When Nb on Ni's site next to a vacancy of Ni in Ni (Fm-3m) (in the lowest form on its migration path) is calculated with RPBE, the local magnetic moment on the solute atom is -0.2 μB and the defect-induced magnetic moment change ΔM is -4.9 μB.

When a Mo–vacancy defect pair (Mo<sub>Ta</sub>–V<sub>Ta</sub>) in theta-tantalum nitride (P-6m2, hexagonal) (in the lowest-lying minimum on its diffusion path) is calculated with DFT (r2SCAN) (remark: not checked against measurements), the local magnetic moment on the solute atom is 0.0 μB and the defect-induced magnetic moment change ΔM is 0.6 μB.